Computed values

reaction of F⁻ with SiH3-SiH3 in water breaking the Si-Si bond (cluster model of Si), no further explicit solvent waters, etchant at 1 M, associative pathway / r²SCAN-D4/SMD//B3LYP-D4 (remark: this method missed its lab check; with so few waters the separated reactants lie too high, so the etchant seems too reactive) / free energy of the pre-reaction complex with respect to the isolated reactants at 25 °C 11.4 kJ/mol / ΔG‡(TS1) vs. separated reactants (Si–F formation, 25 °C) 16.6 kJ/mol / ΔGIM relative to the sum of the isolated reactants (adduct intermediate, T = 25 °C) -32.5 kJ/mol / G(product complex) − G(separated reactants) at 25 °C 8.8 kJ/mol
CTi (Fm-3m), V_Ti–N complex, 5 Ti adjacent to N, host C shifted off the ideal sites, including the cost of creating the vacancy, N supplied by NH3 with H2 evolution, pure Ti as reference for the removed atom / r²SCAN+rVV10 on rescaled r²SCAN geometries (remark: not checked against measurements) / solution energy without ZPE correction 5.20 eV / E_sol incl. r2SCAN ZPE 4.78 eV
zinc-blende InP (F-43m), O on P's site next to a vacancy of In, charge -1, spin 1/2, about Cs symmetry, nucleus: P with 4 In at 2.56 to 2.57 Å, 4.05 Å from the atom with the most spin / r²SCAN on HSE06 geometries (remark: the isotropic part lacks core polarization) / isotropic component of the phosphorus-31 hyperfine tensor 35.5 MHz / ³¹P anisotropic hyperfine coupling constant b (A∥ = a + 2b) 15.1 MHz
cubic La2O3, platinum interstitial / DD-RSH-CAM (remark: a lower state may be missing; spin-orbit coupling matters here, and is left out; less sure for a partly filled d or f shell; r2SCAN misplaces the host's 4f levels; the host's gap may be too wide; the guest may have taken a host atom's site; this method missed its lab check) / charge-state transition level (0/2-) referenced to the VBM 4.95 eV / charge-state transition level (0/2-) under the CBM 1.27 eV
Al2Pt (Fm-3m), vacancy-mediated bismuth diffusion, substitutional on the Al site, paired with V_Al / r2SCAN (remark: not checked against measurements; activation energies built on it missed their lab check) / barrier to long-range 3D migration 1.05 eV / maximum saddle-point energy of the dopant-moving jumps, with the lowest dopant–vacancy pair as zero 1.00 eV
W (Im-3m), platinum replacing tungsten at the 71-degree mixed (1/2)⟨111⟩ dislocation, b = 1/2⟨111⟩, line direction ⟨111⟩, slip plane (110), defect spacing of 8.2 Å along the line / PBEsol / distance between Pt and its closest neighboring atom at the core 2.60 Å / q_Löwdin(Pt) at the dislocation core 0.36 e / distance of the lowest-energy site from the dislocation core centre 2.0 Å / ΔV/V (Voronoi) of its most favorable site in the clean core 13.0 %
ZnSe cluster Zn(OH)(H2O)2-SeH, first transition state of aqueous Zn-Se bond oxidation by Br2, 3 further explicit waters, etchant at 1 mol/L, multistep oxidation; at this point: Se-Br forms / ωB97M-V/SMD//B3LYP-D4 / Wiberg bond index (WBI) for the Zn-Se bond to the departing group 0.37 / charge of the central Zn in Knizia's intrinsic atomic orbital scheme 1.46 e / intrinsic atomic orbital (IAO) charge of the departing selenium -0.79 e
gaseous Te(tBu)Cl, name: (tert-butyl)chlorotellurium / G0W0@ωB97X-D3(BJ)//ωB97X-D3(BJ) (remark: not checked against measurements) / ionization energy of occupied level 8, counted from the highest, degenerate levels grouped 14.2 eV / ionization energy of occupied level 9, counted from the highest, degenerate levels grouped 15.5 eV / ionization energy of occupied level 10, counted from the highest, degenerate levels grouped 15.7 eV / ionization energy of occupied level 11, counted from the highest, degenerate levels grouped 17.9 eV / ionization energy of occupied level 12, counted from the highest, degenerate levels grouped 19.8 eV / ionization energy of occupied level 13, counted from the highest, degenerate levels grouped 22.7 eV
a Ga vacancy near the interface of Al2O3 on Ga-terminated GaAs(001), 0.8 Å into the GaAs from interface 1, the upper cation-terminated (001) face of GaAs against Al2O3, at a site bonded to 2 As + 2 O, Fermi level at the VBM of GaAs, against α-Ga / HISS (remark: one site in one model; a hybrid's energy for a metal is a doubtful reference; not checked against measurements) / defect formation energy in charge state 0 3.87 eV / defect formation energy in charge state -1 4.02 eV / defect formation energy in charge state -2 5.34 eV / defect formation energy in charge state -3 6.88 eV
clean Ni(111), band of the symmetric Ni-Cl stretch of Cl bonded to three Ni (mixed with the motion of the slab's own bonds; one mode per cell) at the reacting site after the step MoO2Cl2 → MoO2Cl* + Cl*, 0.8 nm² per periodic cell / PBEsol (remark: the product may have lower forms) / mean internuclear distance r of the bonds taking part in the stretch 2.232 Å
amorphous In2O3, In atom (bonded to 7 O; 3.68 Å from the defect) at interstitial H (charge -1; as a hydroxyl; nearest metals In at 2.6 Å, In at 2.7 Å, In at 2.7 Å, In at 2.7 Å and In at 2.9 Å) / LAK on r²SCAN geometries (remark: such values missed their lab check, which had only other elements; a learned potential made the glass; it may ionize in a larger cell; metals trap two of the electrons, and in HSE06 such forms are almost never as stable as charge +1) / nuclear quadrupole interaction constant C_Q(¹¹⁵In) 148 MHz
Ir(111), with a quarter layer of O in fcc hollows (2×2), Cl atom (in Cl4Nb; bonded to Nb, and to Ir of the surface; Cl-Nb 2.82 Å, Cl-surface Ir 2.41 Å) of reacted NbCl5 (split into Cl4Nb (on Ir and O) and Cl (on Ir)), coverage 0.98 per nm² / PBEsol ΔSCF on r²SCAN+rVV10 geometries (remark: its lab check passed, but had no case like this; other products may be lower) / BE(Cl 2p3/2) relative to the Fermi edge with single-line experimental calibration 197.61 eV
bare Ru(0001), surface Ru atom (bonded to 9 Ru, and to N of the adsorbate; 0.1 Å above the adsorbate-free surface's top heavy atom) beside intact adsorbed HNEt2, coverage 0.99 per nm² / r²SCAN ΔSCF on r²SCAN+rVV10 geometries (remark: its lab check passed, but had no case like this) / BE(Ru 3d5/2) relative to the Fermi edge with single-line experimental calibration 279.82 eV / Ru 3d5/2 CLS relative to the substrate component -0.18 eV / Ru 3d5/2 CLS in the initial-state approximation, relative to the substrate peak -0.15 eV / relaxation contribution to the Ru 3d5/2 chemical shift with respect to the substrate peak -0.03 eV
complex of WCl4 with GeH3Cl produced in the gas-phase abstraction reaction between WCl5 and GeH3, spin multiplicity 3 / ωB97M-V//ωB97X-D3(BJ) (remark: not checked against measurements; strong spin-orbit coupling is left out) / enthalpy at 298 K with respect to the infinitely separated reactants -201.0 kJ/mol
α-Al2O3 (R-3c), pair made of a magnesium-on-aluminum substitution and an yttrium-on-aluminum substitution, charge +2, spin 3/2, about C1 symmetry, nucleus: O with 3 Al at 1.90 to 1.95 Å, 1 O at 2.18 Å and 1 Mg at 2.41 Å, 2.79 Å from the atom with the most spin / PBEsol on HSE06 geometries / ¹⁷O isotropic hyperfine coupling constant -11.3 MHz / A_dip(¹⁷O) (A∥ = A_iso + 2A_dip) -25.8 MHz / quadrupolar coupling constant χ of oxygen-17 -6.83 MHz / Voronoi spin population of the atom 0.501 electrons
BCl3 adsorbed on bare Cu(110), coverage 0.93 per nm², intact / r²SCAN+rVV10 / surface deformation energy 0.08 eV / adsorbate deformation energy 1.94 eV / adsorbate-surface interaction energy E_int at the adsorbed geometry -3.41 eV / E_ads,nl (nonlocal dispersion part of the adsorption energy) -0.46 eV / change in zero-point energy upon adsorption -0.02 eV / top harmonic vibrational wavenumber of the adsorbate 649 1/cm
Cr(CO)4(N2) → Cr(CO)4 + N2 (gas phase) / PBE0-D3(BJ)//ωB97X-D3(BJ) (remark: not checked against measurements) / BDE(0 K) 0.96 eV
the gas-phase dissociative electron attachment e⁻ + Sc(tBu)Cl2 → ScCl2 + tBu⁻ / r²SCAN-D4//ωB97X-D3(BJ) (remark: not checked against measurements) / thermochemical threshold at 0 K 2.76 eV
Ni(Me-amd)2 adsorbed on Al-terminated NiAl(100), Me-amd: N,N'-dimethylacetamidinate / detailed balance with unit sticking on rev-vdW-DF2 (remark: this method missed its lab check on binding energies; some starts fell apart, so it may be short-lived) / log₁₀ of the desorption rate coefficient in s⁻¹ at 200 °C -43.5 / log₁₀ of the desorption rate coefficient in s⁻¹ at 300 °C -31.8 / log₁₀ of the desorption rate coefficient in s⁻¹ at 400 °C -23.6
vacant In site close to the coherent, pseudomorphic In0.5Ga0.5As/InP(001) interface, depth 6.7 Å in InP from interface 1, 4 P nearest neighbours / HSE06 (remark: one site in one model; a metastable level; the defect moves or rebonds away from this site; not converged with the cell's size; this method missed its lab check; includes rebonding) / Franck–Condon (vertical) charge transition level, -2 → -1, above the In0.5Ga0.5As valence band edge -0.05 eV / relaxation energy after the vertical transition from charge -2 to -1 0.40 eV / mass-weighted distortion ΔQ (-1/-2) 23.8 amu^½ Å
near-interfacial V_O center in the SiO2 (amorphous)/β-Ga2O3(-201) stack, 1.7 Å into the β-Ga2O3 from interface 1, total charge 0, reaction: the O vacancy + H2 → 2 H on its cations / r2SCAN (remark: one path at one site in one model; the start was held apart, and is no minimum; only H's modes are counted, with one too many at the saddle; not checked against measurements) / ΔZPE of the forward barrier for H -0.016 eV / ZPE correction to the forward barrier (D) -0.011 eV / zero-point energy correction to the reverse barrier for hydrogen -0.022 eV / zero-point contribution to the barrier of the back reaction with deuterium -0.015 eV / change in reaction energy due to zero-point energy, for hydrogen 0.006 eV / reaction-energy shift from zero-point motion for ²H 0.004 eV
amorphous Si2N2O terminated with 1.7 NH2, 3.4 OH and 3.4 NH groups per nm², etch step (*N)(*O)2Si(NH2) + HF(g) + HF(g) → (*N)(*O)2SiF + HF(g) + NH3(g) (HF replacing NH2, with a second HF as the proton's relay), at the silicon atom that originally has 1.63 and 1.64 Å Si-O bonds and 1.71 and 1.72 Å Si-N bonds, losing the 1.71 Å bond, 1.18 nm² per cell / rev-vdW-DF2//r²SCAN+rVV10 (remark: not checked against measurements; one patch of a glass that a learned potential made; one site of one small amorphous model; the surface is metastable, as it has a lower form) / total adsorption energy of the two co-adsorbed reactants (negative for exothermic adsorption) -1.72 eV
bare α-quartz SiO2(0001), closed by siloxane bridges, reaction Ta(NMe2)5 → Ta(NMe2)4* + NMe2* (dissociative adsorption), 1.44 nm² cell / RPBE//r²SCAN+rVV10 (remark: not checked against measurements) / ΔE_ads of the pre-reaction complex (negative when bound) 0.45 eV
SiH3SiH2SiH2 on nickel-terminated δ-Ni2Si(100) (axes b < a < c) with a pre-existing silicon coverage of 13.4 atoms per nm², slab cell with a surface area of 1.05 nm² / rev-vdW-DF2 (remark: the surface itself rearranges) / shortest bond from adsorbate Si to surface Si 2.35 Å / longest silicon-hydrogen bond length in the adsorbate 1.50 Å / max. Si-Si bond length (adsorbate) 2.36 Å